Calculated properties

Crystal	Space group	System	Functional	Result
beta-Nb₂C	P3̄1m	Ti_{Nb} defect, 1 out of 18	HSEsol+SOC	density of states within about 0.4 eV of the Fermi energy 0.370 states/eV per atom
Ag2 Al2 S1 Te3	C2	Sb_{S} defect, 1 out of 6	DFT-r2SCAN	unit cell dimension a 13.14 Å; b-axis lattice constant 6.319 Å; cell length c 6.178 Å; average distance from the dopant site to its 4 nearest neighbors 2.674 Å; ΔV_atom/V_atom 1.434 %